DFT results

r2SCAN+rVV10 predicts that an N atom (in C16H41HfN4; bonded to H, 2 C and Hf; donating an H bond to O) of reacted Hf(NEt2)4 (turned into C16H41HfN4 (with H from the slab, on O)) on amorphous SiO2 bearing 4.1 OH groups per square nanometer (at a coverage of 0.34/nm²) (remark: one small patch, and a learned potential made the glass; the surface is metastable, as it has a lower form; other products may be lower) has an internuclear distance of the nitrogen-hydrogen bond of 1.02 Å, an internuclear distance of the nitrogen-carbon bond of 1.49 Å, an internuclear distance of the nitrogen-hafnium bond of 2.45 Å, a hydrogen-bond distance from the donated H to the O acceptor of 2.12 Å and a height relative to the topmost heavy atom of the surface before adsorption of 2.3 Å.

r2SCAN+rVV10 gives a surface N atom (bonded to 2 H and Si, and to Ga of the adsorbate; donating an H bond to N; level with the adsorbate-free surface's top heavy atom) beside intact adsorbed GaMe3 on (0001) face of beta-Si3N4 bearing 6.0 NH2 and 6.0 NH species per square nanometre (at a coverage of 0.67/nm²) an internuclear distance of the nitrogen-hydrogen bond of 1.02 Å, an internuclear distance of the nitrogen-silicon bond of 1.77 Å, a N–Ga bond length to the adsorbate of 2.14 Å and a hydrogen-bond distance from the donated H to the N acceptor of 2.06 Å.

r2SCAN+rVV10 gives an N atom (in C8H27MoN4; bonded to H, 2 C and Mo; donating 2 H bonds to O; one of 3 alike) of reacted Mo(NMe2)4 (turned into C8H27MoN4 (with H3 from the slab, on O)) on TiN(111) with a complete O monolayer at the would-be N positions and 1/3 ML of H bound to O (at a coverage of 1.08/nm²) (remark: an idealized termination; other products may be lower) an internuclear distance of the nitrogen-hydrogen bond of 1.02 Å, a minimum bond distance r_min(N–C) of 1.47 Å, a distance from N to its farthest bonded C neighbor of 1.48 Å, an internuclear distance of the nitrogen-molybdenum bond of 2.28 Å, a min. donated HB length (H···O) of 2.00 Å and a height relative to the topmost heavy atom of the surface before adsorption of 2.3 Å.

r2SCAN+rVV10 predicts that an N atom (in C2H7N, which has no bond to the surface; bonded to H and 2 C; donating an H bond to O) of reacted Zr(NMe2)4 (split into C6H18N3Zr (on Hf and O) and C2H7N (with H from the slab, with no bond to the surface)) on hydroxyl-covered monoclinic HfO2(-111) with OH densities of 2.3 nm⁻² (terminal) and 2.3 nm⁻² (bridging) (at a coverage of 0.76/nm²) (remark: other products may be lower) has an internuclear distance of the nitrogen-hydrogen bond of 1.02 Å, a minimum bond distance r_min(N–C) of 1.44 Å, a distance from N to its farthest bonded C neighbor of 1.45 Å, a hydrogen-bond distance from the donated H to the O acceptor of 2.02 Å and a height relative to the topmost heavy atom of the surface before adsorption of 1.9 Å.

HSE06 at r2SCAN's lattice predicts that a nearest-neighbor N_i–H_i pair in c-Si (defect charge 0, C1 point symmetry) (remark: the structure may be metastable in r2SCAN) has a N–H bond length at the defect (64-site supercell, single k-point) of 1.015 Å.